Relaxed structures from a DFT study of these cases:
- a Ga dangling bond (backed by two As and one O) with Si in place of the Ga near the interface of Al2O3 on Ga-terminated GaAs(001)
- a Ga dangling bond (backed by two As and one O) near the interface of Al2O3 on Ga-terminated GaAs(001)

They can include metastable forms and reference structures, such as a clean host or a free molecule. Learned potentials proposed many of the starting structures, and made any amorphous part.

A periodic cell (Al56As48Ga55HO95Si), relaxed in r2SCAN:
256
Lattice="11.3358 0 0 0 11.3358 0 -0.0466 0.1965 31.2178" pbc="T T T"
Si 0.081 11.319 0.057
Ga 8.701 8.722 0.186
Ga 8.171 2.738 0.266
O 1.71 4.067 0.268
Ga 5.799 5.49 0.338
Ga 2.548 8.843 0.292
Ga 5.272 0.477 0.5
Ga 2.818 2.864 1.006
As 9.818 4.287 1.388
As 1.25 7.148 1.486
As 7.079 7.266 1.489
As 4.113 10.058 1.717
As 9.994 10.118 1.701
As 1.273 1.244 1.863
As 6.975 1.455 1.883
As 4.354 4.414 1.947
Ga 8.465 5.736 2.923
Ga 11.227 2.933 2.97
Ga 2.705 5.834 3.04
Ga 5.622 8.592 3.009
Ga 11.295 8.545 3.059
Ga 8.485 0.034 3.176
Ga 5.702 2.962 3.332
Ga 2.767 11.349 3.292
As 1.33 4.33 4.434
As 9.854 7.122 4.446
As 9.854 1.557 4.511
As 4.169 7.22 4.466
As 7.021 9.955 4.516
As 4.202 1.5 4.607
As 7.137 4.427 4.569
As 1.33 9.916 4.594
Ga 11.264 0.093 5.917
Ga 2.742 2.941 5.935
Ga 11.275 5.735 5.896
Ga 5.597 5.796 5.898
Ga 8.448 8.528 5.911
Ga 5.635 0.069 5.971
Ga 8.479 2.946 5.976
Ga 2.791 8.568 5.984
As 4.194 4.359 7.322
As 9.855 9.99 7.319
As 1.345 1.495 7.354
As 7.045 1.515 7.362
As 9.888 4.345 7.378
As 1.353 7.143 7.353
As 7.012 7.165 7.363
As 4.202 10 7.379
Ga 2.773 0.081 8.781
Ga 8.464 0.077 8.751
Ga 5.598 2.931 8.759
Ga 11.273 2.906 8.785
Ga 8.435 5.74 8.776
Ga 2.789 5.757 8.765
Ga 5.615 8.591 8.793
Ga 11.281 8.594 8.762
As 4.198 1.5 10.179
As 9.859 1.476 10.203
As 1.372 4.331 10.151
As 7.017 4.328 10.207
As 4.181 7.188 10.204
As 9.844 7.182 10.172
As 1.362 9.997 10.218
As 7.051 10.018 10.172
Ga 11.299 5.764 11.541
Ga 5.639 0.084 11.588
Ga 11.29 0.09 11.646
Ga 2.755 2.911 11.568
Ga 8.408 2.861 11.621
Ga 5.61 5.785 11.612
Ga 8.44 8.602 11.606
Ga 2.777 8.588 11.674
As 4.149 4.343 12.948
As 9.897 4.312 12.914
As 1.379 1.531 13.046
As 1.327 7.125 13.045
As 6.987 7.251 13.039
As 4.258 10.034 13.038
As 9.877 9.974 13.048
As 6.994 1.455 13.096
Ga 8.489 5.758 14.235
Ga 2.886 0.162 14.43
Ga 5.49 2.945 14.397
Ga 11.276 2.982 14.433
Ga 2.776 5.698 14.44
Ga 11.308 8.587 14.495
Ga 8.433 11.313 14.493
Ga 5.547 8.606 14.592
As 6.994 4.441 15.569
As 9.87 1.491 15.796
As 9.832 7.042 15.818
As 1.582 9.971 15.774
As 4.002 7.185 15.892
As 4.119 1.647 15.985
As 1.356 4.315 15.952
As 7.084 9.954 16.085
Ga 8.22 2.894 16.884
Ga 0.223 0.194 16.969
Ga 5.622 5.813 17.039
Ga 5.81 0.398 17.22
Ga 0.16 5.979 17.317
Ga 8.207 8.018 17.341
Ga 2.378 2.724 17.6
Ga 2.648 8.579 17.675
O 6.989 1.783 17.883
O 6.666 7.153 17.949
O 0.902 7.682 17.899
H 5.035 4.746 18.035
O 1.286 1.241 18.186
O 8.702 3.699 18.45
O 11.163 10.412 18.425
O 4.313 8.398 18.642
O 4.785 11.232 18.688
Al 11.104 8.705 18.807
O 11.251 5.089 18.922
O 9.427 8.006 18.859
O 2.822 3.889 18.999
O 2.313 9.985 19.218
Al 7.541 2.438 19.497
Al 5.818 7.621 19.535
Al 1.115 11.296 19.554
Al 10.025 3.88 19.674
Al 4.014 9.753 19.787
Al 5.207 0.792 20.106
O 6.386 3.783 20.081
Al 4.385 4.051 20.078
Al 1.382 4.755 20.12
O 4.919 6.062 20.215
O 6.919 0.76 20.317
O 9.129 2.313 20.31
O 0.338 3.172 20.346
O 1.883 6.602 20.278
O 7.339 6.915 20.402
O 6.071 9.309 20.438
Al 8.879 7.692 20.579
O -0.021 8.601 20.586
O 4.351 2.235 20.691
Al 7.23 5.203 20.809
O 10.896 11.288 20.772
O 9.044 4.917 20.859
O 1.856 0.889 21.003
Al 3.467 6.698 21.038
O 8.736 9.373 21.11
O 3.829 8.45 21.164
Al 7.331 10.506 21.203
O 4.28 11.02 21.185
O 3.084 4.659 21.273
Al 9.737 1.133 21.356
Al 0.577 7.078 21.406
Al 10.404 9.807 21.588
Al 0.898 2.215 21.668
O 0.31 5.297 21.652
Al 3.389 1.189 21.824
O 9.884 7.14 22.052
O 8.566 0.249 22.23
Al 5.022 9.28 22.245
Al 9.992 5.264 22.392
O 6.755 5.212 22.528
O 10.769 1.85 22.623
O 2.165 2.747 22.819
O 6.47 10.333 22.844
O 3.543 6.556 22.914
Al 2.978 4.489 23.032
O 1.05 7.687 23.016
O 6.035 7.876 23.037
O 6.673 2.115 23.266
O 9.02 3.857 23.315
Al 5.387 6.191 23.332
O 10.745 9.696 23.324
O 3.986 0.857 23.465
Al 7.229 3.801 23.512
O 4.626 4.375 23.626
O 3.731 9.411 23.605
Al 7.656 0.35 23.758
Al 10.645 7.622 23.823
Al 2.646 7.928 23.791
Al 9.841 2.46 24.006
O 10.633 5.827 24.027
Al 7.134 8.861 24.094
O 1.488 0.696 24.284
Al 5.335 1.627 24.281
Al 0.373 10.678 24.47
Al 3.078 10.898 24.459
Al 1.538 2.578 24.616
O 2.027 4.447 24.561
O 8.241 10.194 24.576
O 8.762 7.812 24.689
O 8.761 1.395 24.844
O 11.156 3.09 24.964
O 1.755 9.687 24.995
O 5.292 6.289 25.088
O 6.416 0.501 25.216
O 6.814 4.217 25.162
Al 5.001 4.458 25.417
Al 10.866 4.809 25.403
O 4.679 2.65 25.529
O 2.324 7.187 25.469
Al 9.477 9.386 25.509
O 11.01 8.168 25.569
O 6.106 8.959 25.631
O 10.612 10.773 25.834
O 3.978 11.392 25.947
Al 2.241 5.466 26.019
Al 1.325 8.468 26.217
O 9.386 5.135 26.333
Al 7.791 1.15 26.424
O 2.027 2.31 26.378
Al 5.844 7.338 26.354
Al 5.642 10.527 26.38
Al 8.957 7.1 26.509
Al 3.699 1.73 26.611
Al 7.602 4.57 26.719
O 3.748 4.87 26.66
O 0.622 5.241 26.741
O 7.332 6.511 26.83
O 7.922 2.782 27.047
O 8.881 8.918 27.107
O 4.6 7.238 27.602
Al 10.539 11.08 27.566
O 6.677 11.492 27.621
O 2.077 9.041 27.727
O 9.075 0.68 27.804
Al 0.861 2.301 27.778
O 6.047 4.53 27.806
O 4.823 9.838 27.862
O 0.705 0.553 28.014
O 10.675 3.165 27.99
O 9.942 6.917 28.003
Al 10.405 5.176 28.103
O 4.344 1.675 28.229
Al 4.507 5.537 28.276
Al 9.018 2.653 28.435
Al 3.718 8.548 28.383
O 11.02 9.696 28.536
O 8.63 4.516 28.751
Al 9.656 8.546 28.777
Al 4.835 11.317 28.783
Al 1.432 10.363 28.916
O 1.861 2.84 29.123
O 3.048 5.372 29.156
Al 7.701 11.453 29.226
Al 6.955 4.865 29.296
O 3.016 11.288 29.308
Al 3.13 1.718 29.547
O 0.105 5.347 29.585
O 5.692 6.045 29.742
O 8.428 9.836 29.717
Al 1.714 4.569 29.812
O 8.294 1.843 29.882
O 3.372 8.529 30.045
O 6.014 11.448 30.095
O 9.798 7.729 30.481
O 1.118 10.272 30.766
O 6.905 4.216 30.925
O 3.935 1.964 31.069
Ga 10.856 6.253 31.144

A periodic cell (Al56As48Ga55HO95Si, charge -1, net moment 1 μB), relaxed in r2SCAN:
256
Lattice="11.3358 0 0 0 11.3358 0 -0.0466 0.1965 31.2178" pbc="T T T"
O 1.884 4.244 0.219
Ga 2.59 8.825 0.242
Ga 8.72 8.763 0.165
Si 10.871 0.683 0.311
Ga 8.376 2.601 0.255
Ga 5.899 5.375 0.395
Ga 5.29 0.561 0.555
Ga 2.852 2.931 0.951
As 9.828 4.374 1.433
As 1.337 7.121 1.474
As 7.082 7.295 1.475
As 4.102 10.098 1.723
As 9.977 10.214 1.678
As 1.238 1.407 1.876
As 7.016 1.496 1.909
As 4.386 4.41 2.007
Ga 8.489 5.819 2.933
Ga 11.229 3.065 3.036
Ga 0.04 8.618 2.969
Ga 5.618 8.624 2.997
Ga 2.728 5.845 3.071
Ga 8.459 0.029 3.206
Ga 2.729 0.062 3.248
Ga 5.737 2.977 3.368
As 9.893 7.225 4.418
As 9.845 1.599 4.506
As 1.347 4.398 4.507
As 4.182 7.255 4.477
As 6.995 9.972 4.55
As 4.184 1.53 4.6
As 7.163 4.479 4.58
As 1.327 9.975 4.588
Ga 11.253 0.148 5.913
Ga 5.613 5.831 5.904
Ga 11.276 5.826 5.904
Ga 8.464 8.572 5.913
Ga 5.609 0.099 5.975
Ga 2.75 2.973 5.957
Ga 8.489 2.987 5.981
Ga 2.796 8.617 5.97
As 4.205 4.398 7.333
As 9.859 10.038 7.328
As 1.346 1.526 7.366
As 7.037 1.554 7.356
As 9.898 4.397 7.378
As 1.36 7.208 7.366
As 7.029 7.2 7.369
As 4.195 10.032 7.395
Ga 8.457 0.119 8.748
Ga 2.768 0.112 8.793
Ga 11.276 2.95 8.782
Ga 5.603 2.965 8.764
Ga 2.792 5.798 8.762
Ga 8.439 5.771 8.783
Ga 5.623 8.622 8.793
Ga 11.282 8.643 8.773
As 4.201 1.531 10.184
As 9.858 1.514 10.202
As 1.378 4.367 10.152
As 7.022 4.357 10.216
As 4.186 7.219 10.208
As 9.848 7.216 10.177
As 1.362 10.032 10.236
As 7.054 10.051 10.174
Ga 11.3 5.793 11.541
Ga 5.64 0.112 11.589
Ga 2.756 2.941 11.568
Ga 8.41 2.889 11.628
Ga 5.611 5.812 11.615
Ga 8.44 8.631 11.607
Ga 11.284 0.124 11.651
Ga 2.779 8.614 11.68
As 9.903 4.337 12.918
As 1.38 1.559 13.048
As 4.152 4.366 12.95
As 1.329 7.146 13.048
As 6.99 7.276 13.04
As 4.261 10.059 13.04
As 6.997 1.477 13.1
As 9.877 10 13.052
Ga 8.491 5.78 14.235
Ga 2.883 0.181 14.429
Ga 5.49 2.964 14.399
Ga 11.279 3.004 14.439
Ga 2.777 5.717 14.442
Ga 11.306 8.605 14.496
Ga 8.431 11.331 14.501
Ga 5.547 8.626 14.594
As 6.997 4.459 15.565
As 9.874 1.507 15.799
As 9.835 7.056 15.82
As 1.583 9.983 15.771
As 4.001 7.206 15.886
As 4.121 1.658 15.983
As 1.364 4.325 15.956
As 7.085 9.965 16.09
Ga 8.22 2.909 16.882
Ga 0.221 0.197 16.971
Ga 5.617 5.829 17.03
Ga 5.808 0.407 17.226
Ga 0.162 5.982 17.322
Ga 8.205 8.023 17.348
Ga 2.381 2.721 17.606
Ga 2.639 8.593 17.687
O 6.993 1.789 17.869
O 6.661 7.162 17.945
O 0.9 7.685 17.897
H 5.028 4.762 18.013
O 1.287 1.237 18.185
O 8.699 3.709 18.446
O 11.165 10.403 18.416
O 4.309 8.397 18.628
O 4.773 11.249 18.685
Al 11.1 8.698 18.817
O 11.251 5.085 18.919
O 9.425 7.996 18.86
O 2.833 3.884 18.994
O 2.317 9.98 19.21
Al 7.533 2.426 19.494
Al 5.808 7.617 19.54
Al 1.112 11.287 19.558
Al 10.026 3.869 19.669
Al 4.028 9.75 19.783
Al 5.192 0.794 20.118
O 6.376 3.773 20.072
Al 4.37 4.042 20.1
Al 1.376 4.753 20.134
O 4.896 6.05 20.215
O 6.907 0.758 20.302
O 9.132 2.293 20.284
O 0.342 3.163 20.335
O 1.864 6.603 20.288
O 7.329 6.899 20.393
O 6.072 9.31 20.4
Al 8.869 7.676 20.583
O -0.023 8.594 20.59
O 4.336 2.231 20.712
O 9.041 4.902 20.849
Al 7.231 5.187 20.804
O 10.886 11.27 20.76
O 1.849 0.877 20.998
Al 3.449 6.7 21.045
O 3.841 8.445 21.146
O 8.727 9.355 21.106
Al 7.319 10.493 21.196
O 4.271 11.008 21.179
Al 9.728 1.117 21.345
O 3.049 4.646 21.271
Al 0.555 7.065 21.426
Al 10.392 9.796 21.591
Al 0.896 2.208 21.665
O 0.299 5.276 21.654
Al 3.371 1.174 21.849
O 9.882 7.117 22.039
O 8.551 0.232 22.209
Al 4.99 9.279 22.268
Al 9.979 5.239 22.396
O 6.761 5.204 22.517
O 10.764 1.84 22.599
O 2.17 2.716 22.821
O 6.448 10.327 22.831
O 3.524 6.558 22.907
Al 2.963 4.47 23.034
O 1.033 7.659 23.039
O 6.017 7.877 23.036
O 6.648 2.091 23.242
O 9.005 3.832 23.289
Al 5.378 6.181 23.317
O 10.756 9.672 23.313
O 3.983 0.798 23.464
Al 7.212 3.772 23.494
O 4.625 4.388 23.575
O 3.693 9.386 23.61
Al 7.643 0.342 23.753
Al 10.615 7.595 23.84
Al 2.626 7.899 23.826
Al 9.844 2.449 23.989
O 10.617 5.797 24.027
Al 7.097 8.874 24.112
O 1.491 0.658 24.284
Al 5.328 1.575 24.284
Al 0.385 10.634 24.469
Al 3.083 10.872 24.506
Al 1.545 2.547 24.641
O 2.032 4.428 24.566
O 8.238 10.178 24.554
O 8.765 7.795 24.664
O 8.771 1.371 24.797
O 11.159 3.076 24.939
O 6.793 4.195 25.136
O 5.277 6.276 25.067
O 1.751 9.653 25.061
O 6.417 0.498 25.22
O 4.605 2.639 25.443
Al 4.988 4.426 25.372
Al 10.874 4.786 25.412
O 2.324 7.156 25.5
Al 9.45 9.363 25.516
O 10.993 8.121 25.586
O 6.084 8.971 25.655
O 10.608 10.736 25.804
Al 2.247 5.429 26.048
O 3.981 11.382 25.977
O 9.391 5.102 26.334
Al 5.879 7.318 26.32
Al 1.295 8.414 26.264
Al 7.844 1.111 26.404
O 2.005 2.286 26.39
Al 8.971 7.058 26.502
Al 5.623 10.559 26.515
Al 3.716 1.736 26.641
O 3.765 4.817 26.642
Al 7.592 4.538 26.698
O 0.625 5.219 26.745
O 7.344 6.463 26.777
O 7.924 2.768 26.987
O 8.84 8.852 27.088
Al 10.586 11.116 27.517
O 4.689 7.138 27.597
O 6.866 11.379 27.562
O 9.216 0.796 27.688
Al 0.899 2.296 27.839
O 6.07 4.484 27.797
O 2.058 8.893 27.814
O 4.787 9.751 27.898
O 10.7 3.161 28.023
O 9.923 6.878 28.02
O 0.73 0.543 28.074
Al 10.369 5.124 28.135
O 4.343 1.911 28.194
Al 4.516 5.444 28.25
Al 3.702 8.359 28.31
Al 9.024 2.563 28.371
O 10.972 9.688 28.443
Al 9.636 8.534 28.749
O 8.632 4.44 28.757
O 2.939 5.598 28.987
Al 1.336 10.312 29
O 1.904 2.874 29.173
Al 7.522 11.391 29.24
Al 6.949 4.698 29.323
O 2.942 11.312 29.408
Al 3.263 1.733 29.49
Al 4.488 10.439 29.475
O 0.087 5.34 29.607
Al 1.74 4.637 29.748
O 8.385 9.831 29.704
O 8.156 1.757 29.787
O 5.625 5.825 29.799
O 3.836 8.829 30.029
O 5.896 11.251 30.174
O 9.789 7.745 30.477
O 1.15 9.782 30.639
O 7.037 4.137 30.99
O 3.969 2.003 31.083
Ga 10.869 6.293 31.141

A periodic cell (Al56As48Ga55HO95Si, charge +2), relaxed in HSE06:
256
Lattice="11.3358 0 0 0 11.3358 0 -0.0466 0.1965 31.2178" pbc="T T T"
Ga 8.627 8.653 0.093
Ga 8.16 2.756 0.219
O 1.672 4.011 0.245
Ga 5.813 5.503 0.281
Ga 2.673 8.7 0.314
Ga 5.288 0.482 0.454
Si 0.365 10.99 0.727
Ga 2.929 2.935 0.908
As 9.79 4.311 1.357
As 1.24 7.115 1.465
As 7.068 7.275 1.485
As 4.152 10.051 1.685
As 9.864 10.053 1.723
As 1.311 1.364 1.901
As 6.965 1.485 1.852
As 4.388 4.467 1.944
Ga 8.458 5.75 2.914
Ga 11.133 3.028 3.008
Ga 5.636 8.599 3.029
Ga 2.71 5.844 3.056
Ga 0.021 8.498 3.102
Ga 8.429 0.125 3.237
Ga 5.711 2.98 3.328
Ga 2.831 11.289 3.308
As 1.332 4.341 4.428
As 9.836 7.132 4.439
As 9.855 1.586 4.531
As 4.171 7.234 4.465
As 7.019 9.966 4.525
As 4.194 1.527 4.585
As 7.138 4.45 4.564
As 1.329 9.933 4.598
Ga 11.262 0.112 5.948
Ga 5.596 5.808 5.914
Ga 11.276 5.753 5.91
Ga 8.449 8.548 5.938
Ga 5.621 0.084 5.984
Ga 2.731 2.948 5.954
Ga 8.462 2.977 6.001
Ga 2.802 8.574 6.005
As 4.19 4.369 7.317
As 9.855 10.004 7.324
As 1.344 1.508 7.364
As 7.033 1.533 7.359
As 9.886 4.366 7.38
As 1.351 7.157 7.352
As 7.01 7.178 7.364
As 4.199 10.015 7.384
Ga 2.771 0.091 8.805
Ga 8.455 0.092 8.764
Ga 5.59 2.946 8.777
Ga 11.267 2.923 8.803
Ga 2.789 5.766 8.778
Ga 8.431 5.756 8.796
Ga 5.615 8.602 8.811
Ga 11.281 8.605 8.783
As 4.195 1.513 10.186
As 9.853 1.489 10.204
As 1.37 4.343 10.155
As 7.014 4.339 10.21
As 4.177 7.197 10.204
As 9.842 7.195 10.177
As 1.361 10.007 10.223
As 7.049 10.029 10.176
Ga 5.636 0.095 11.602
Ga 2.75 2.921 11.585
Ga 8.401 2.87 11.636
Ga 5.608 5.795 11.626
Ga 11.296 5.775 11.555
Ga 8.436 8.611 11.622
Ga 11.286 0.101 11.658
Ga 2.773 8.594 11.69
As 9.895 4.32 12.916
As 4.148 4.353 12.954
As 6.983 7.259 13.045
As 4.253 10.04 13.038
As 9.878 9.981 13.049
As 1.375 1.538 13.052
As 6.991 1.466 13.102
As 1.326 7.132 13.051
Ga 8.486 5.763 14.245
Ga 2.882 0.164 14.441
Ga 5.484 2.952 14.411
Ga 11.273 2.992 14.443
Ga 2.776 5.707 14.455
Ga 11.305 8.592 14.506
Ga 8.433 11.318 14.496
Ga 5.542 8.616 14.601
As 6.99 4.446 15.579
As 9.868 1.495 15.794
As 9.832 7.048 15.821
As 1.579 9.968 15.781
As 3.997 7.203 15.899
As 4.117 1.646 15.99
As 1.357 4.319 15.955
As 7.086 9.958 16.076
Ga 8.214 2.889 16.895
Ga 0.22 0.198 16.974
Ga 5.617 5.829 17.046
Ga 5.815 0.396 17.227
Ga 0.158 5.983 17.325
Ga 8.201 8.027 17.342
Ga 2.377 2.721 17.604
Ga 2.637 8.585 17.696
O 6.991 1.776 17.89
O 6.66 7.171 17.949
O 0.894 7.688 17.902
H 5.025 4.755 18.038
O 1.291 1.236 18.181
O 11.166 10.418 18.431
O 8.7 3.683 18.461
O 4.306 8.387 18.654
O 4.799 11.216 18.691
Al 11.095 8.711 18.805
O 11.248 5.08 18.918
O 9.418 8.02 18.853
O 2.824 3.88 18.998
O 2.318 9.979 19.213
Al 7.545 2.438 19.5
Al 5.814 7.617 19.54
Al 1.12 11.29 19.548
Al 10.02 3.878 19.682
Al 4.015 9.745 19.792
Al 5.217 0.778 20.104
O 6.38 3.777 20.079
Al 4.384 4.036 20.073
Al 1.376 4.749 20.113
O 4.931 6.056 20.222
O 6.925 0.747 20.324
O 9.126 2.311 20.324
O 0.333 3.173 20.348
O 1.887 6.589 20.273
O 7.341 6.914 20.396
O 6.062 9.3 20.463
Al 8.878 7.693 20.573
O -0.031 8.591 20.583
O 4.354 2.221 20.681
Al 7.214 5.205 20.8
O 10.899 11.278 20.785
O 9.032 4.919 20.86
O 1.854 0.884 20.995
Al 3.471 6.683 21.03
O 8.732 9.371 21.107
O 3.822 8.437 21.171
Al 7.331 10.501 21.207
O 4.281 11.012 21.182
O 3.089 4.651 21.268
Al 9.735 1.122 21.352
Al 0.582 7.073 21.39
O 0.299 5.303 21.641
Al 10.396 9.796 21.586
Al 0.892 2.204 21.657
Al 3.39 1.178 21.803
O 9.877 7.146 22.053
O 8.571 0.239 22.237
Al 5.033 9.262 22.231
Al 9.985 5.273 22.378
O 6.744 5.205 22.523
O 10.766 1.842 22.622
O 2.152 2.743 22.81
O 3.549 6.543 22.91
O 6.478 10.322 22.854
Al 2.977 4.472 23.018
O 1.054 7.689 22.998
O 6.038 7.869 23.05
O 6.68 2.11 23.266
O 9.019 3.863 23.321
Al 5.386 6.184 23.325
O 10.724 9.679 23.334
O 3.982 0.862 23.451
Al 7.228 3.799 23.498
O 4.619 4.363 23.625
O 3.74 9.405 23.595
Al 7.653 0.35 23.753
Al 10.659 7.622 23.796
Al 2.658 7.925 23.755
Al 9.832 2.458 23.991
O 10.63 5.831 24.017
Al 7.129 8.871 24.089
O 1.489 0.686 24.265
Al 5.329 1.637 24.261
Al 0.377 10.673 24.449
Al 3.08 10.893 24.424
O 2.02 4.43 24.549
Al 1.524 2.562 24.587
O 8.23 10.204 24.599
O 8.758 7.82 24.696
O 8.756 1.399 24.847
O 11.15 3.077 24.959
O 1.758 9.684 24.962
O 5.295 6.272 25.088
O 6.407 0.509 25.215
O 6.804 4.201 25.153
Al 4.989 4.452 25.403
Al 10.868 4.799 25.372
O 2.327 7.185 25.447
O 4.667 2.645 25.522
Al 9.494 9.385 25.473
O 11.013 8.158 25.554
O 6.108 8.951 25.633
O 10.639 10.763 25.836
O 3.971 11.377 25.925
Al 2.237 5.465 25.978
Al 1.329 8.468 26.169
O 9.393 5.123 26.326
Al 5.85 7.327 26.34
Al 5.629 10.522 26.341
Al 7.774 1.158 26.401
O 2.006 2.271 26.366
Al 8.975 7.104 26.477
Al 3.683 1.708 26.574
Al 7.601 4.574 26.684
O 3.731 4.873 26.657
O 0.623 5.227 26.722
O 7.35 6.515 26.826
O 7.91 2.78 27.055
O 8.936 8.941 27.105
O 4.589 7.233 27.585
Al 10.508 11.04 27.56
O 6.64 11.5 27.618
Al 0.844 2.288 27.748
O 2.054 9.059 27.695
O 9.044 0.647 27.801
O 6.053 4.543 27.792
O 4.815 9.838 27.841
O 10.672 3.16 27.985
O 9.96 6.908 27.978
O 0.635 0.561 28.088
Al 10.426 5.168 28.052
O 4.319 1.657 28.199
Al 4.512 5.529 28.25
Al 3.701 8.559 28.321
Al 9.014 2.676 28.421
O 11.026 9.708 28.604
Al 9.688 8.524 28.741
Al 4.871 11.329 28.727
O 8.651 4.517 28.76
Al 1.425 10.374 28.898
O 1.837 2.809 29.112
O 3.138 5.274 29.239
Al 7.708 11.45 29.177
Al 6.977 4.904 29.253
O 3.001 11.266 29.304
Al 3.116 1.692 29.503
O 0.134 5.347 29.55
O 5.744 6.102 29.713
O 8.418 9.836 29.709
Al 1.723 4.537 29.786
O 8.371 1.828 29.892
O 3.318 8.492 29.979
O 6.022 11.463 30.069
O 9.791 7.71 30.453
O 1.102 10.335 30.838
O 6.894 4.224 30.878
O 3.921 1.946 31.034
Ga 10.848 6.23 31.086
